monoclinic PdSe3Sn in P21/m, two-dimensional (2D) nanosheet, 1 monolayer by r2SCAN+D3(BJ)-ATM => energy of formation -0.32 eV/atom
orthorhombic AgAuIn4Yb2 in Amm2 by PET-OMat-S (machine-learned potential) => energy of formation -0.39 eV/atom
orthorhombic Cu2HgS2SiTe2 in Fmm2 by r²SCAN => energy of formation -0.28 eV/atom
trigonal C3Mo6N5Nb2 in P3m1 by LDA (remark: doubtful: it includes the strain energy of another functional's geometry) => energy of formation -0.83 eV/atom
orthorhombic Al2Ca3Ir6Nb3Zn in F222 by PBEsol => energy of formation -0.51 eV/atom
monoclinic HfN6Y5 in C2/m by PET-OMAD-S (machine-learned potential) => energy of formation -1.93 eV/atom
tetragonal La3Mg4Sc in P4/mmm by MS-B86bl (remark: doubtful: it includes the strain energy of another functional's geometry) => energy of formation -0.08 eV/atom
monoclinic Hf2NbS8Sn in P2/m, two-dimensional (2D) nanosheet, 1 monolayer by r2SCAN+D3(BJ)-ATM+SOC (remark: doubtful: it includes the strain energy of another functional's geometry) => energy of formation -1.28 eV/atom
hexagonal CuMg3Si2Y3 in P-62m by optB88-vdW (remark: doubtful: it includes the strain energy of another functional's geometry) => energy of formation -0.53 eV/atom
hexagonal BaLiP in P63/mmc by MACE-MPA-0 (machine-learned potential) => energy of formation -0.92 eV/atom
MgZr in P4/nmm by r²SCAN => energy of formation -0.03 eV/atom
RuNi2Cu in P4/mmm by BEEF-vdW (remark: doubtful: it includes the strain energy of another functional's geometry) => energy of formation 0.09 eV/atom